## a free-standing (101) film of 6 cation layers cut from tetragonal (P42/nmc) HfO2, indexed on a 3.6 × 3.6 × 5.2 Å cell, 1×2 cell, bare, doped with 2 La for Hf and 1 O vacancy per 89 Å² cell, dopants in the second cation layer
r²SCAN+rVV10 results
remark: not checked against measurements; the doped film is only metastable
effective coordination number averaged over La sites: 7.85
mean La bond distance: 2.436 Å
average Bader charge on the lanthanum atoms: 2.15 e
d_min(La–La): 7.12 Å
minimum La–oxygen vacancy separation: 4.11 Å
avg. bond-vector change (far from dopants): 0.03 Å

## a rearranged form of amorphous SiO2 with free OH, after adsorbing 2.8 HF per nm², 1.45 nm² cell
r²SCAN+rVV10 results
remark: a rebuilt layer, which a real surface needn't reach; one patch of a glass that a learned potential made
E_VBM − E_vac for the upper half of the slab: -8.59 eV
lowest empty level of the top half of the slab, measured from vacuum: -2.21 eV

## an isolated pair of neutral Cu and Kr atoms, lowest electronic state found, classical scattering by the repulsive part of the potential, by centre-of-mass energy
scalar-relativistic r²SCAN results
remark: not checked against measurements
diffusion cross section at 100 eV: 3.77 Å²
diffusion cross section at 300 eV: 2.37 Å²
diffusion cross section at 1000 eV: 1.35 Å²
diffusion cross section at 3000 eV: 0.693 Å²

## Br_S in free-standing monolayer GaS
r²SCAN+rVV10 results
ground-state charge for electron chemical potential at midgap: 1 e